Relaxed structures from a DFT study of the reaction O-H* + AlMe3 → O-AlMe2* + CH4 (first ligand exchange) on α-quartz SiO2(0001) with 9.7 geminal silanols per nm²

They can include metastable forms and reference structures, such as a clean host or a free molecule. Learned potentials proposed many of the starting structures, and made any amorphous part.

A slab (AlC3H37O84Si35), relaxed in r2SCAN+rVV10 with the first 56 atoms held:
160
Lattice="12.8783 0 0 -6.4392 11.153 0 0 0 25" pbc="T T F"
O 4.898 0.035 6
H 0.004 0.703 6.009
O 0.299 1.628 6
H 8.283 2.296 6.009
O 8.578 3.221 6
H 3.683 3.89 6.009
O 3.978 4.815 6
H -0.916 5.483 6.009
O -0.621 6.408 6
H 7.363 7.076 6.009
O 7.658 8.001 6
H 2.764 8.669 6.009
O 3.058 9.595 6
H -1.836 10.263 6.009
H 6.634 0.006 6.192
H 2.035 1.599 6.192
H 10.314 3.192 6.192
H 5.714 4.786 6.192
H 1.115 6.379 6.192
H -3.484 7.972 6.192
H 4.794 9.565 6.192
O 7.541 0.274 6.441
O 2.942 1.867 6.441
O -1.658 3.46 6.441
O 6.621 5.053 6.441
O 2.022 6.647 6.441
O -2.578 8.24 6.441
O 5.701 9.833 6.441
Si 4.106 0.968 7.098
Si -0.493 2.562 7.098
Si 7.786 4.155 7.098
Si 3.187 5.748 7.098
Si -1.413 7.341 7.098
Si 6.866 8.935 7.098
Si 2.267 10.528 7.098
O 9.677 0.513 7.697
O 5.077 2.107 7.697
O 0.478 3.7 7.697
O 8.757 5.293 7.697
O 4.157 6.887 7.697
O -0.442 8.48 7.697
O -5.042 10.073 7.697
O -0.869 1.538 8.291
O 7.41 3.131 8.291
O 2.81 4.724 8.291
O -1.789 6.317 8.291
O 6.49 7.911 8.291
O 1.891 9.504 8.291
O -2.709 11.097 8.291
Si 10.744 0.739 8.89
Si 6.144 2.333 8.89
Si 1.545 3.926 8.89
Si -3.054 5.519 8.89
Si 5.225 7.113 8.89
Si 0.625 8.706 8.89
Si -3.974 10.299 8.89
O 6.622 0.915 9.483
O 2.017 2.504 9.482
O 10.304 4.102 9.485
O 5.699 5.693 9.482
O 1.101 7.287 9.488
O -3.504 8.875 9.477
O 4.762 10.471 9.492
O 10.067 1.576 10.095
O 5.468 3.169 10.096
O 0.87 4.757 10.097
O 9.137 6.35 10.093
O 4.547 7.948 10.098
O -0.053 9.544 10.094
O -4.647 11.132 10.098
Si 1.752 1.475 10.699
Si 10.03 3.07 10.697
Si 5.429 4.665 10.699
Si 0.83 6.251 10.697
Si -3.783 7.846 10.689
Si 4.503 9.44 10.709
Si -0.084 11.039 10.7
O 4.907 0.106 11.381
O 0.298 1.68 11.374
O 8.577 3.284 11.368
O 3.978 4.879 11.374
O -0.634 6.447 11.354
O 7.646 8.059 11.366
O 3.058 9.636 11.41
O 7.501 0.122 11.815
O 2.895 1.718 11.817
O -1.709 3.299 11.821
O 6.574 4.906 11.816
O 1.964 6.485 11.826
O -2.638 8.08 11.807
O 5.654 9.689 11.818
Si 4.197 1.048 12.488
Si -0.413 2.614 12.487
Si 7.872 4.223 12.479
Si 3.267 5.808 12.492
Si -1.34 7.391 12.457
Si 6.95 9.003 12.481
Si 2.336 10.58 12.509
O -0.262 8.493 12.94
O 9.84 0.512 13.039
O 5.252 2.153 12.999
O 0.655 3.71 12.995
O 8.943 5.312 12.993
O 4.33 6.906 13.005
O -4.848 10.089 12.984
O 3.748 0.208 13.793
O -0.859 1.778 13.795
O 7.422 3.382 13.784
O 2.824 4.957 13.793
O -1.77 6.578 13.785
O 6.502 8.174 13.792
O 1.843 9.757 13.815
Si 0.662 8.75 14.241
Si 10.774 0.885 14.313
Si 6.152 2.526 14.296
Si 1.577 4.051 14.283
Si -3.017 5.672 14.283
Si 5.256 7.269 14.289
Si -3.928 10.439 14.272
O 1.454 7.503 14.88
O -3.145 9.176 14.932
O 6.855 1.268 15.044
O 2.327 2.798 14.979
O -2.271 4.426 14.992
O 6.01 6.021 14.99
O 5.082 10.796 15.028
H -1.36 9.336 15.117
H 1.917 1.942 15.208
H 10.201 3.559 15.194
H 5.589 5.164 15.203
H 1.035 6.659 15.154
H -3.557 8.318 15.165
O 1.591 0.138 15.317
H 8.916 1.617 15.336
O 9.868 1.813 15.311
H 4.277 3.222 15.302
O 5.229 3.429 15.297
H -0.291 4.758 15.313
O 0.666 4.94 15.31
H 7.99 6.392 15.289
O 8.945 6.582 15.287
H 3.393 7.97 15.315
O 4.346 8.166 15.306
O -0.398 9.405 15.34
H 4.664 9.942 15.256
H -5.803 11.1 15.314
H 6.382 0.839 15.777
H 2.215 10.632 16.567
H 4.443 0.429 16.697
H 2.352 9.006 17.24
Al -0.148 9.754 17.268
C 1.816 9.956 17.333
C 5.216 0.275 17.462
H 5.748 1.225 17.584
H -0.445 7.228 17.703
H -2.017 8.025 17.711
C -0.971 8.136 18.021
H 2.124 10.382 18.294
H 4.656 0.152 18.397
H -0.973 8.122 19.115

A slab (AlC3H37O84Si35), relaxed in r2SCAN+rVV10 with the first 56 atoms held:
160
Lattice="12.8783 0 0 -6.4392 11.153 0 0 0 25" pbc="T T F"
O 4.898 0.035 6
H 0.004 0.703 6.009
O 0.299 1.628 6
H 8.283 2.296 6.009
O 8.578 3.221 6
H 3.683 3.89 6.009
O 3.978 4.815 6
H -0.916 5.483 6.009
O -0.621 6.408 6
H 7.363 7.076 6.009
O 7.658 8.001 6
H 2.764 8.669 6.009
O 3.058 9.595 6
H -1.836 10.263 6.009
H 6.634 0.006 6.192
H 2.035 1.599 6.192
H 10.314 3.192 6.192
H 5.714 4.786 6.192
H 1.115 6.379 6.192
H -3.484 7.972 6.192
H 4.794 9.565 6.192
O 7.541 0.274 6.441
O 2.942 1.867 6.441
O -1.658 3.46 6.441
O 6.621 5.053 6.441
O 2.022 6.647 6.441
O -2.578 8.24 6.441
O 5.701 9.833 6.441
Si 4.106 0.968 7.098
Si -0.493 2.562 7.098
Si 7.786 4.155 7.098
Si 3.187 5.748 7.098
Si -1.413 7.341 7.098
Si 6.866 8.935 7.098
Si 2.267 10.528 7.098
O 9.677 0.513 7.697
O 5.077 2.107 7.697
O 0.478 3.7 7.697
O 8.757 5.293 7.697
O 4.157 6.887 7.697
O -0.442 8.48 7.697
O -5.042 10.073 7.697
O -0.869 1.538 8.291
O 7.41 3.131 8.291
O 2.81 4.724 8.291
O -1.789 6.317 8.291
O 6.49 7.911 8.291
O 1.891 9.504 8.291
O -2.709 11.097 8.291
Si 10.744 0.739 8.89
Si 6.144 2.333 8.89
Si 1.545 3.926 8.89
Si -3.054 5.519 8.89
Si 5.225 7.113 8.89
Si 0.625 8.706 8.89
Si -3.974 10.299 8.89
O 6.623 0.913 9.475
O 2.021 2.512 9.497
O 10.316 4.096 9.461
O 5.686 5.69 9.488
O 1.101 7.296 9.509
O -3.51 8.874 9.479
O 4.774 10.47 9.479
O 10.054 1.569 10.088
O 5.467 3.163 10.101
O 0.861 4.766 10.089
O 9.151 6.346 10.1
O 4.541 7.944 10.094
O -0.062 9.552 10.09
O -4.635 11.138 10.101
Si 1.755 1.477 10.71
Si 10.015 3.07 10.67
Si 5.416 4.658 10.703
Si 0.825 6.253 10.714
Si -3.777 7.844 10.695
Si 4.499 9.44 10.692
Si -0.087 11.046 10.697
O 8.554 3.309 11.305
O 4.916 0.143 11.393
O 0.288 1.668 11.365
O 3.962 4.851 11.381
O -0.629 6.463 11.389
O 7.639 8.031 11.356
O 3.05 9.647 11.372
O 7.5 0.131 11.809
O 2.885 1.725 11.845
O -1.738 3.287 11.809
O 6.55 4.902 11.828
O 1.96 6.46 11.849
O -2.634 8.095 11.81
O 5.646 9.675 11.805
Si 7.871 4.222 12.45
Si 4.193 1.055 12.517
Si -0.444 2.599 12.465
Si 3.248 5.755 12.516
Si -1.341 7.413 12.49
Si 6.935 8.974 12.465
Si 2.349 10.594 12.483
O 9.862 0.53 12.988
O 0.619 3.702 12.962
O 8.934 5.32 12.96
O -0.27 8.505 12.999
O -4.856 10.056 12.953
O 5.222 2.153 13.098
O 4.311 6.832 13.063
O 7.475 3.34 13.738
O 3.721 0.18 13.79
O -0.87 1.785 13.792
O 2.776 4.874 13.794
O -1.813 6.598 13.802
O 6.475 8.158 13.777
O 1.893 9.77 13.793
Si 10.763 0.88 14.29
Si 6.247 2.471 14.322
Si 1.44 4.12 14.282
Si -3.062 5.684 14.272
Si 5.254 7.245 14.317
Si 0.648 8.867 14.29
Si -3.984 10.447 14.26
O 6.972 1.186 14.981
H 1.646 1.874 15.031
O -2.31 4.435 14.98
O 6.048 6.032 15.031
O 1.39 7.628 15.011
O 5.079 10.782 14.986
O -3.299 9.223 15.054
H 0.543 0.012 15.211
O 1.488 0.26 15.171
H 6.546 0.328 15.187
O 1.906 2.828 15.193
H 10.167 3.569 15.19
O 0.528 5.104 15.199
H 0.96 6.769 15.203
H -3.693 8.339 15.2
H 4.676 9.915 15.196
H 8.896 1.563 15.314
O 9.848 1.774 15.304
H -0.421 4.878 15.252
H 5.678 5.158 15.278
H 7.925 6.364 15.275
O 8.88 6.57 15.272
O 4.348 8.164 15.32
H -1.221 9.587 15.328
O -0.269 9.776 15.296
O 5.517 3.438 15.412
H 3.4 7.947 15.367
H 4.907 3.041 16.055
H 4.155 1.093 16.2
H 3.464 5.242 16.253
Al 2.459 2.956 17.106
C 3.875 1.538 17.163
C 3.099 4.829 17.2
H 2.312 5.504 17.549
H 3.44 0.712 17.737
H 0.412 1.503 17.726
H 4.805 1.792 17.684
H -0.021 3.211 17.779
H 3.93 4.927 17.908
C 0.778 2.497 18.007
H 0.879 2.488 19.097

A slab (AlC3H37O84Si35), relaxed in r2SCAN+rVV10 with the first 56 atoms held:
160
Lattice="12.8783 0 0 -6.4392 11.153 0 0 0 25" pbc="T T F"
O 4.898 0.035 6
H 0.004 0.703 6.009
O 0.299 1.628 6
H 8.283 2.296 6.009
O 8.578 3.221 6
H 3.683 3.89 6.009
O 3.978 4.815 6
H -0.916 5.483 6.009
O -0.621 6.408 6
H 7.363 7.076 6.009
O 7.658 8.001 6
H 2.764 8.669 6.009
O 3.058 9.595 6
H -1.836 10.263 6.009
H 6.634 0.006 6.192
H 2.035 1.599 6.192
H 10.314 3.192 6.192
H 5.714 4.786 6.192
H 1.115 6.379 6.192
H -3.484 7.972 6.192
H 4.794 9.565 6.192
O 7.541 0.274 6.441
O 2.942 1.867 6.441
O -1.658 3.46 6.441
O 6.621 5.053 6.441
O 2.022 6.647 6.441
O -2.578 8.24 6.441
O 5.701 9.833 6.441
Si 4.106 0.968 7.098
Si -0.493 2.562 7.098
Si 7.786 4.155 7.098
Si 3.187 5.748 7.098
Si -1.413 7.341 7.098
Si 6.866 8.935 7.098
Si 2.267 10.528 7.098
O 9.677 0.513 7.697
O 5.077 2.107 7.697
O 0.478 3.7 7.697
O 8.757 5.293 7.697
O 4.157 6.887 7.697
O -0.442 8.48 7.697
O -5.042 10.073 7.697
O -0.869 1.538 8.291
O 7.41 3.131 8.291
O 2.81 4.724 8.291
O -1.789 6.317 8.291
O 6.49 7.911 8.291
O 1.891 9.504 8.291
O -2.709 11.097 8.291
Si 10.744 0.739 8.89
Si 6.144 2.333 8.89
Si 1.545 3.926 8.89
Si -3.054 5.519 8.89
Si 5.225 7.113 8.89
Si 0.625 8.706 8.89
Si -3.974 10.299 8.89
O 6.621 0.914 9.482
O 2.017 2.505 9.483
O 10.303 4.102 9.485
O 5.698 5.692 9.479
O 1.101 7.287 9.487
O -3.504 8.876 9.478
O 4.764 10.471 9.491
O 10.066 1.576 10.095
O 5.468 3.169 10.096
O 0.869 4.758 10.096
O 9.137 6.351 10.092
O 4.549 7.948 10.098
O -0.053 9.544 10.094
O -4.648 11.132 10.098
Si 1.751 1.475 10.7
Si 10.029 3.07 10.698
Si 5.428 4.665 10.697
Si 0.829 6.251 10.696
Si -3.783 7.846 10.69
Si 4.504 9.44 10.709
Si -0.084 11.039 10.699
O 4.907 0.106 11.38
O 0.299 1.679 11.376
O 8.576 3.284 11.369
O 3.978 4.881 11.372
O -0.635 6.448 11.352
O 7.647 8.06 11.368
O 3.059 9.638 11.406
O 7.502 0.124 11.813
O 2.895 1.716 11.817
O -1.709 3.298 11.821
O 6.574 4.908 11.813
O 1.963 6.485 11.825
O -2.639 8.079 11.809
O 5.655 9.69 11.817
Si 4.198 1.047 12.488
Si -0.413 2.613 12.488
Si 7.871 4.225 12.479
Si 3.266 5.809 12.492
Si -1.341 7.389 12.458
Si 6.949 9.002 12.483
Si 2.337 10.581 12.507
O -0.265 8.491 12.943
O 9.841 0.511 13.039
O 5.253 2.152 12.998
O 0.653 3.71 12.996
O 8.941 5.315 12.993
O 4.328 6.907 13.005
O -4.848 10.088 12.987
O 3.75 0.206 13.793
O -0.861 1.779 13.796
O 7.419 3.386 13.784
O 2.824 4.956 13.79
O -1.769 6.572 13.785
O 6.5 8.173 13.793
O 1.843 9.754 13.808
Si 0.664 8.749 14.241
Si 10.773 0.884 14.314
Si 6.153 2.523 14.297
Si 1.577 4.053 14.284
Si -3.018 5.67 14.283
Si 5.253 7.269 14.29
Si -3.924 10.436 14.274
O 1.458 7.503 14.883
O -3.142 9.174 14.934
O 6.863 1.266 15.04
O 2.325 2.799 14.981
O -2.278 4.421 14.992
O 6.005 6.021 14.992
O 5.08 10.796 15.031
H -1.353 9.335 15.126
H 1.916 1.942 15.21
H 10.194 3.554 15.194
H 5.584 5.166 15.208
H 1.039 6.658 15.155
H -3.553 8.313 15.162
O 1.599 0.139 15.32
H 8.915 1.612 15.342
O 9.866 1.813 15.311
H 4.277 3.214 15.304
O 5.229 3.42 15.3
H -0.288 4.763 15.319
O 0.668 4.946 15.31
H 7.995 6.395 15.296
O 8.95 6.585 15.287
H 3.392 7.972 15.323
O 4.345 8.166 15.308
O -0.39 9.404 15.345
H 4.661 9.943 15.261
H -5.794 11.1 15.323
H 6.395 0.837 15.777
H 2.247 10.519 16.426
H 4.449 0.418 16.743
H 2.393 9.014 17.331
Al -0.109 9.761 17.268
C 1.858 9.968 17.29
C 5.254 0.28 17.477
H 5.778 1.238 17.572
H -0.438 7.234 17.691
H -1.985 8.068 17.815
C -0.918 8.152 18.051
H 2.181 10.535 18.17
H 4.732 0.159 18.434
H -0.844 8.127 19.143

A slab (AlC3H37O84Si35), relaxed in r2SCAN+rVV10 with the first 56 atoms held:
160
Lattice="12.8783 0 0 -6.4392 11.153 0 0 0 25" pbc="T T F"
O 4.898 0.035 6
H 0.004 0.703 6.009
O 0.299 1.628 6
H 8.283 2.296 6.009
O 8.578 3.222 6
H 3.683 3.89 6.009
O 3.978 4.815 6
H -0.916 5.483 6.009
O -0.621 6.408 6
H 7.363 7.076 6.009
O 7.658 8.001 6
H 2.764 8.669 6.009
O 3.058 9.595 6
H -1.836 10.263 6.009
H 6.634 0.006 6.192
H 2.035 1.599 6.192
H 10.314 3.192 6.192
H 5.714 4.786 6.192
H 1.115 6.379 6.192
H -3.484 7.972 6.192
H 4.794 9.565 6.192
O 7.541 0.274 6.441
O 2.942 1.867 6.441
O -1.658 3.46 6.441
O 6.621 5.054 6.441
O 2.022 6.647 6.441
O -2.578 8.24 6.441
O 5.701 9.833 6.441
Si 4.106 0.968 7.098
Si -0.493 2.562 7.098
Si 7.786 4.155 7.098
Si 3.186 5.748 7.098
Si -1.413 7.342 7.098
Si 6.866 8.935 7.098
Si 2.267 10.528 7.098
O 9.677 0.514 7.697
O 5.077 2.107 7.697
O 0.478 3.7 7.697
O 8.757 5.293 7.697
O 4.157 6.887 7.697
O -0.442 8.48 7.697
O -5.042 10.073 7.697
O -0.869 1.538 8.291
O 7.41 3.131 8.291
O 2.81 4.724 8.291
O -1.789 6.317 8.291
O 6.49 7.911 8.291
O 1.891 9.504 8.291
O -2.709 11.097 8.291
Si 10.744 0.739 8.89
Si 6.144 2.333 8.89
Si 1.545 3.926 8.89
Si -3.054 5.519 8.89
Si 5.224 7.113 8.89
Si 0.625 8.706 8.89
Si -3.974 10.299 8.89
O 6.621 0.914 9.483
O 2.017 2.504 9.483
O 10.303 4.101 9.486
O 5.698 5.693 9.482
O 1.1 7.287 9.488
O -3.504 8.875 9.477
O 4.764 10.471 9.491
O 10.067 1.575 10.096
O 5.467 3.169 10.096
O 0.87 4.757 10.096
O 9.137 6.35 10.092
O 4.547 7.948 10.099
O -0.052 9.545 10.094
O -4.647 11.133 10.098
Si 1.752 1.475 10.7
Si 10.03 3.069 10.698
Si 5.43 4.665 10.699
Si 0.83 6.251 10.697
Si -3.783 7.846 10.69
Si 4.504 9.44 10.709
Si -0.084 11.039 10.7
O 4.908 0.105 11.381
O 0.299 1.679 11.375
O 8.578 3.282 11.371
O 3.979 4.88 11.376
O -0.634 6.447 11.354
O 7.647 8.059 11.367
O 3.06 9.638 11.408
O 7.502 0.124 11.813
O 2.896 1.717 11.816
O -1.708 3.299 11.821
O 6.576 4.906 11.814
O 1.964 6.486 11.825
O -2.638 8.079 11.807
O 5.655 9.689 11.817
Si 4.197 1.047 12.488
Si -0.412 2.614 12.487
Si 7.872 4.222 12.48
Si 3.267 5.81 12.493
Si -1.341 7.39 12.458
Si 6.951 9.003 12.482
Si 2.337 10.581 12.508
O -0.264 8.492 12.941
O 9.84 0.512 13.041
O 5.253 2.152 12.997
O 0.656 3.709 12.995
O 8.944 5.311 12.995
O 4.329 6.908 13.006
O -4.847 10.089 12.986
O 3.75 0.208 13.794
O -0.859 1.78 13.795
O 7.419 3.383 13.786
O 2.823 4.959 13.793
O -1.77 6.576 13.785
O 6.501 8.174 13.793
O 1.842 9.755 13.81
Si 0.662 8.751 14.241
Si 10.774 0.886 14.314
Si 6.15 2.524 14.297
Si 1.577 4.053 14.284
Si -3.017 5.671 14.285
Si 5.254 7.271 14.29
Si -3.926 10.44 14.274
O 1.455 7.505 14.883
O -3.145 9.178 14.936
O 6.854 1.266 15.043
O 2.329 2.8 14.98
O -2.273 4.426 14.996
O 6.007 6.022 14.991
O 5.083 10.799 15.031
H -1.357 9.339 15.122
H 1.919 1.943 15.208
H 10.2 3.558 15.196
H 5.585 5.167 15.206
H 1.035 6.663 15.158
H -3.557 8.318 15.166
O 1.593 0.141 15.317
H 8.918 1.615 15.346
O 9.869 1.815 15.313
H 4.273 3.218 15.302
O 5.225 3.425 15.298
H -0.291 4.759 15.315
O 0.665 4.941 15.311
H 7.991 6.393 15.292
O 8.946 6.585 15.287
H 3.394 7.975 15.323
O 4.347 8.169 15.308
O -0.394 9.408 15.342
H 4.665 9.945 15.26
H -5.801 11.103 15.316
H 6.386 0.838 15.779
H 2.234 10.525 16.453
H 4.429 0.397 16.757
H 2.377 9.002 17.328
Al -0.123 9.748 17.27
C 1.842 9.956 17.304
C 5.24 0.265 17.485
H 5.763 1.225 17.569
H -0.424 7.219 17.683
H -1.99 8.024 17.749
C -0.935 8.127 18.026
H 2.159 10.505 18.197
H 4.728 0.151 18.448
H -0.902 8.101 19.119

A slab (AlC2H33O84Si35), relaxed in r2SCAN+rVV10 with the first 56 atoms held:
155
Lattice="12.8783 0 0 -6.4392 11.153 0 0 0 25" pbc="T T F"
O 4.898 0.035 6
H 0.004 0.703 6.009
O 0.299 1.628 6
H 8.283 2.296 6.009
O 8.578 3.221 6
H 3.683 3.89 6.009
O 3.978 4.815 6
H -0.916 5.483 6.009
O -0.621 6.408 6
H 7.363 7.076 6.009
O 7.658 8.001 6
H 2.764 8.669 6.009
O 3.058 9.595 6
H -1.836 10.263 6.009
H 6.634 0.006 6.192
H 2.035 1.599 6.192
H 10.314 3.192 6.192
H 5.714 4.786 6.192
H 1.115 6.379 6.192
H -3.484 7.972 6.192
H 4.794 9.565 6.192
O 7.541 0.274 6.441
O 2.942 1.867 6.441
O -1.658 3.46 6.441
O 6.621 5.053 6.441
O 2.022 6.647 6.441
O -2.578 8.24 6.441
O 5.701 9.833 6.441
Si 4.106 0.968 7.098
Si -0.493 2.562 7.098
Si 7.786 4.155 7.098
Si 3.187 5.748 7.098
Si -1.413 7.341 7.098
Si 6.866 8.935 7.098
Si 2.267 10.528 7.098
O 9.677 0.513 7.697
O 5.077 2.107 7.697
O 0.478 3.7 7.697
O 8.757 5.293 7.697
O 4.157 6.887 7.697
O -0.442 8.48 7.697
O -5.042 10.073 7.697
O -0.869 1.538 8.291
O 7.41 3.131 8.291
O 2.81 4.724 8.291
O -1.789 6.317 8.291
O 6.49 7.911 8.291
O 1.891 9.504 8.291
O -2.709 11.097 8.291
Si 10.744 0.739 8.89
Si 6.144 2.333 8.89
Si 1.545 3.926 8.89
Si -3.054 5.519 8.89
Si 5.225 7.113 8.89
Si 0.625 8.706 8.89
Si -3.974 10.299 8.89
O 6.619 0.915 9.49
O 2.013 2.502 9.48
O 10.287 4.098 9.488
O 5.701 5.693 9.482
O 1.097 7.285 9.482
O -3.494 8.881 9.482
O 4.775 10.473 9.486
O 10.068 1.575 10.098
O 5.465 3.17 10.094
O 0.875 4.761 10.099
O 9.146 6.354 10.095
O 4.544 7.948 10.095
O -0.049 9.539 10.097
O -4.662 11.129 10.091
Si 1.732 1.471 10.69
Si 10.027 3.068 10.705
Si 5.431 4.666 10.699
Si 0.839 6.257 10.702
Si -3.771 7.85 10.695
Si 4.507 9.442 10.702
Si -0.09 11.032 10.699
O 4.886 0.076 11.359
O 0.282 1.681 11.367
O 8.579 3.265 11.397
O 3.987 4.885 11.383
O -0.614 6.46 11.38
O 7.654 8.063 11.362
O 3.055 9.658 11.378
O 7.482 0.116 11.83
O 2.876 1.702 11.811
O -1.703 3.318 11.816
O 6.58 4.9 11.812
O 1.985 6.506 11.814
O -2.629 8.079 11.816
O 5.65 9.681 11.819
Si 4.171 1.011 12.463
Si -0.409 2.629 12.481
Si 7.862 4.212 12.495
Si 3.287 5.838 12.491
Si -1.331 7.399 12.484
Si 6.949 8.995 12.482
Si 2.346 10.588 12.495
O 9.847 0.533 13.009
O 5.242 2.115 12.958
O 0.678 3.708 12.982
O 8.93 5.293 13.022
O 4.349 6.931 13.003
O -0.27 8.501 12.989
O -4.858 10.095 12.981
O 3.742 0.197 13.79
O -0.864 1.808 13.795
O 7.378 3.38 13.801
O 2.823 4.998 13.792
O -1.782 6.571 13.797
O 6.52 8.159 13.79
O 1.892 9.753 13.802
Si 6.16 2.428 14.244
Si 10.775 0.894 14.292
Si 1.59 4.076 14.272
Si -3.029 5.675 14.303
Si 5.269 7.262 14.312
Si 0.642 8.848 14.285
Si -3.954 10.45 14.278
O 2.38 2.822 14.946
O 6.878 1.198 14.987
O -2.283 4.435 15.026
O 1.367 7.597 15.003
O -3.216 9.207 15.001
O 5.086 10.807 15
O 5.898 6.005 15.055
H 6.482 0.318 15.168
H 1.966 1.959 15.16
H 4.164 3.087 15.153
H 10.188 3.569 15.226
H 0.958 6.734 15.203
H -3.621 8.333 15.182
H 4.696 9.92 15.169
H 0.617 0.028 15.28
O 1.573 0.217 15.276
H 8.915 1.591 15.336
O 9.863 1.801 15.305
O 5.133 3.264 15.268
H -0.303 4.73 15.287
O 0.652 4.925 15.303
H 7.973 6.401 15.293
O 8.927 6.596 15.292
H 3.415 8.01 15.332
O 4.358 8.234 15.279
H -1.236 9.556 15.288
O -0.283 9.758 15.287
Al 5.544 4.826 16.33
H 7.927 3.812 16.547
H 3.1 5.628 16.633
C 7.203 4.288 17.219
C 3.87 5.183 17.272
H 3.429 4.283 17.712
H 7.727 5.134 17.674
H 7.013 3.571 18.024
H 4.024 5.885 18.098

A slab (AlC2H33O84Si35), relaxed in r2SCAN+rVV10 with the first 56 atoms held:
155
Lattice="12.8783 0 0 -6.4392 11.153 0 0 0 25" pbc="T T F"
O 4.898 0.035 6
H 0.004 0.703 6.009
O 0.299 1.628 6
H 8.283 2.296 6.009
O 8.578 3.221 6
H 3.683 3.89 6.009
O 3.978 4.815 6
H -0.916 5.483 6.009
O -0.621 6.408 6
H 7.363 7.076 6.009
O 7.658 8.001 6
H 2.764 8.669 6.009
O 3.058 9.595 6
H -1.836 10.263 6.009
H 6.634 0.006 6.192
H 2.035 1.599 6.192
H 10.314 3.192 6.192
H 5.714 4.786 6.192
H 1.115 6.379 6.192
H -3.484 7.972 6.192
H 4.794 9.565 6.192
O 7.541 0.274 6.441
O 2.942 1.867 6.441
O -1.658 3.46 6.441
O 6.621 5.053 6.441
O 2.022 6.647 6.441
O -2.578 8.24 6.441
O 5.701 9.833 6.441
Si 4.106 0.968 7.098
Si -0.493 2.562 7.098
Si 7.786 4.155 7.098
Si 3.187 5.748 7.098
Si -1.413 7.341 7.098
Si 6.866 8.935 7.098
Si 2.267 10.528 7.098
O 9.677 0.513 7.697
O 5.077 2.107 7.697
O 0.478 3.7 7.697
O 8.757 5.293 7.697
O 4.157 6.887 7.697
O -0.442 8.48 7.697
O -5.042 10.073 7.697
O -0.869 1.538 8.291
O 7.41 3.131 8.291
O 2.81 4.724 8.291
O -1.789 6.317 8.291
O 6.49 7.911 8.291
O 1.891 9.504 8.291
O -2.709 11.097 8.291
Si 10.744 0.739 8.89
Si 6.144 2.333 8.89
Si 1.545 3.926 8.89
Si -3.054 5.519 8.89
Si 5.225 7.113 8.89
Si 0.625 8.706 8.89
Si -3.974 10.299 8.89
O 6.619 0.915 9.489
O 2.012 2.502 9.479
O 10.287 4.098 9.488
O 5.701 5.693 9.481
O 1.098 7.285 9.481
O -3.494 8.881 9.483
O 4.775 10.472 9.486
O 10.068 1.575 10.098
O 5.466 3.17 10.095
O 0.876 4.761 10.099
O 9.146 6.354 10.095
O 4.545 7.948 10.095
O -0.049 9.538 10.097
O -4.662 11.129 10.091
Si 1.733 1.471 10.69
Si 10.027 3.068 10.705
Si 5.432 4.666 10.698
Si 0.84 6.258 10.701
Si -3.771 7.849 10.695
Si 4.507 9.442 10.702
Si -0.09 11.032 10.699
O 4.886 0.076 11.358
O 0.283 1.681 11.367
O 8.58 3.265 11.398
O 3.988 4.885 11.383
O -0.614 6.461 11.378
O 7.655 8.062 11.364
O 3.055 9.657 11.379
O 7.482 0.116 11.829
O 2.876 1.702 11.81
O -1.703 3.318 11.816
O 6.581 4.901 11.811
O 1.985 6.506 11.814
O -2.629 8.079 11.816
O 5.651 9.681 11.819
Si 4.171 1.011 12.462
Si -0.409 2.628 12.481
Si 7.863 4.212 12.496
Si 3.288 5.839 12.491
Si -1.33 7.4 12.483
Si 6.949 8.994 12.483
Si 2.346 10.588 12.495
O 9.847 0.534 13.008
O 5.241 2.115 12.957
O 0.678 3.707 12.982
O 8.929 5.293 13.025
O 4.35 6.932 13.002
O -0.269 8.502 12.988
O -4.858 10.094 12.981
O 3.742 0.198 13.789
O -0.864 1.807 13.795
O 7.377 3.379 13.801
O 2.823 4.999 13.792
O -1.779 6.57 13.795
O 6.519 8.16 13.792
O 1.891 9.755 13.803
Si 6.159 2.428 14.244
Si 10.773 0.895 14.292
Si 1.59 4.076 14.271
Si -3.027 5.675 14.303
Si 5.268 7.263 14.313
Si 0.641 8.849 14.285
Si -3.953 10.45 14.278
O 2.382 2.823 14.946
O 6.877 1.199 14.988
O -2.282 4.435 15.027
O 1.368 7.598 15.003
O -3.215 9.209 15.002
O 5.081 10.807 15.003
O 5.896 6.006 15.056
H 6.48 0.319 15.169
H 1.969 1.96 15.161
H 4.162 3.089 15.153
H 10.191 3.567 15.224
H 0.96 6.735 15.204
H -3.617 8.333 15.181
H 4.69 9.92 15.169
H 0.619 0.03 15.282
O 1.574 0.22 15.276
H 8.915 1.596 15.338
O 9.862 1.806 15.303
O 5.132 3.265 15.267
H -0.301 4.73 15.29
O 0.654 4.925 15.303
H 7.98 6.403 15.3
O 8.934 6.6 15.292
H 3.412 8.007 15.333
O 4.355 8.233 15.279
H -1.238 9.556 15.288
O -0.285 9.757 15.287
Al 5.552 4.824 16.331
H 7.974 3.899 16.509
H 3.081 5.538 16.639
C 7.215 4.276 17.204
C 3.891 5.192 17.289
H 3.509 4.322 17.832
H 7.69 5.096 17.751
H 7.041 3.478 17.933
H 4.04 5.981 18.034
